When AlAu₂Cu₉ (P3̄m1) is calculated with EAM (force field), the K_0 is 100 GPa. When Sc2InAl2N5 (R3m) is calculated with GGA-PBEsol, the K_0 is 220 GPa. We ran PET-OMat-S (machine-learned potential) on Cs₂K₂BeBi₂ (R3m) and found that its K_0 is 9 GPa. We ran MACE-MPA-0 (machine-learned potential) on Sr₂SiO₄ (I4/mmm) and found that its K_0 is 129 GPa. We ran MACE-MPA-0 (machine-learned potential) on WMoAl₂ (Pm) and found that its K_0 is 209 GPa. When CuBaF₃ (Pm3̄m) is calculated with PET-MAD-S 1.6 (machine-learned potential), the K_0 is 74 GPa. When Ta5Mo3 (Im-3m) is calculated with LDA, the K_0 is 246 GPa. We ran GGA-PBEsol on NbIrCu₄ (F4̄3m) and found that its K_0 is 228 GPa.